Simulation summary

[spin-polarised G₀W₀@r2SCAN] NiAl2O4 [Imma], start: r²SCAN: energy of the lowest unoccupied d state above the CBM (G0W0 from r2SCAN) = 0.00 eV
[spin-polarised G₀W₀@r2SCAN] MnFe2S4 [I-4], start: r²SCAN: energy of the lowest unoccupied d state above the CBM (G0W0 from r2SCAN) = 0.00 eV